Calculated properties

With r²SCAN, we obtain for W substituting for In in Nb3In (space group Pm-3n) (1 in 8) an energy of substitution of -0.40 eV. Calculations on a neutral In-on-Sb antisite (next to 1 Al and 3 In) in In3Al2AsSb4 (space group C2) (30-atom cell, from the pure elements) with GGA-PBEsol yield an E_f of 1.69 eV. With LDA, we obtain for the (1 1 0) ScZr4N5 surface (space group I4/m) (film 10.1 angstroms in thickness) a DOS near EF (about ±0.2 eV) of 0.362 states/eV per atom. Calculations on a 2D sheet of LaH2I (space group P-3m1) (1L) with LDA (VWN) yield an electron effective mass of 1.48 mₑ. Calculations on the (0001) hcp Sn surface (space group P63/mmc) (film 16.0 angstroms in thickness) with HSE12 yield a DOS near EF (about ±0.2 eV) of 0.515 states/eV per atom. With r²SCAN, we obtain for a (10-10)-cut slab of WTi2O6 (around 13 Å in thickness, indices relative to the ordered structure's axes) a magnetization M of 0.21 Bohr magnetons per atom. With N12, we obtain for Zr replacing Au (Zr(Au)) in alpha-TiAu (25% Zr-doped) a DOS near EF (about ±0.4 eV) of 1.200 states/eV per atom. With MACE-MPA-0 (machine-learned potential), we obtain for HfTiMo2N2 (space group Imma) a ΔEf of -1.12 eV per atom. Calculations on Re replacing Ti (Re(Ti)) in Cr3Si-type Ti3Pt (1 out of 24) with r²SCAN yield an a of 5.013 angstrom, an average distance from the dopant site to its 14 nearest neighbors of 2.894 angstrom and a volumetric strain based on volume per atom of -0.582 %. Calculations on Hg replacing Ga (Hg(Ga)) in Ti3Pt2Ga (space group P4/mmm) (1 out of 4) with r²SCAN yield an a of 2.820 angstrom, a unit cell dimension c of 11.74 angstrom, an average distance from the dopant site to its 12 nearest neighbors of 2.844 angstrom and a volumetric strain based on volume per atom of 1.520 %. With rev-vdW-DF2, we obtain for a 2D sheet of WReTe4 (space group P-1) (N = 2 layers) an electron work function of 4.59 eV. Calculations on BaIr4Ge6 (space group I-42m) with HSE (remark: doubtful: it includes the strain energy of another functional's geometry) yield a ΔEf of -0.49 eV per atom. Calculations on the (11-20) MgSc2N surface (space group P63/mmc) (film 6.4 angstroms in thickness) with GAM yield an electron work function of 3.11 eV. Calculations on Si8C2Sn5Ge (space group I-42m) with PET-MAD-S 1.6 (machine-learned potential) yield an atomic volume of 21.4 Å³ per atom. Calculations on the (11-20) surface of SnGe3S2Se2 (space group R3m) (7.8 Å film) with GGA-PBEsol yield an E_vac − E_CBM of 4.03 eV. Calculations on a sheet of MgBi2Te4 (space group R-3m) (2 layers) with HSE06+D3 yield a cleavage energy of 0.23 J m⁻².